Q: What does r2SCAN+U give for In3MoO7 [P21]?
A: The magnetic moment per atom is 0.09 Bohr magnetons per atom.

Q: What does r2SCAN meta-GGA give for B2 CoGa?
A: The magnetic moment per atom is 0.00 Bohr magnetons per atom.

Q: What does r2SCAN meta-GGA give for Eu2H3Br [P-3m1]?
A: The magnetic moment per atom is 2.33 Bohr magnetons per atom.

Q: What does r2SCAN+U give for GeV2O4F2 [Pnma]?
A: The magnetic moment per atom is 0.00 Bohr magnetons per atom.